DFT results

With HSE06+D3(BJ)//r2SCAN+rVV10, we obtain for Co_4 on clean rutile TiO2(110) (lowest-energy structure found, unreacted with the surface) (remark: the same calculation in r2SCAN+rVV10 missed its lab check; includes a change of depth between the clusters; another search's cluster is lower in this method; the program warned about an electronic state; depends on the slab's thickness) an E_2 + E_2 − EN (adsorbed clusters, N the total number of atoms) of 0.72 eV.
With r2SCAN+rVV10, we obtain for a cluster of 4 platinum atoms on hydroxylated monoclinic HfO2(-111) with 2.3 terminal OH per nm² and 2.3 bridging OH per nm² (lowest-energy structure found, unreacted with the surface) (remark: this method missed its lab check; rests on an intact structure that is metastable against reacting with the surface) an E_2 + E_2 − EN (adsorbed clusters, N the total number of atoms) of 3.00 eV.
With r2SCAN+rVV10, we obtain for a 4-atom Ti cluster on Si(111), with one CH3 on each top Si atom (lowest form found, unreacted with the surface) (remark: this method missed its lab check; includes a change of depth between the clusters; a much lower form may have been missed; rests on an intact structure that is metastable against reacting with the surface; the flat form may be barely stable, or a saddle) an E_2 + E_2 − EN (adsorbed clusters, N the total number of atoms) of 1.28 eV.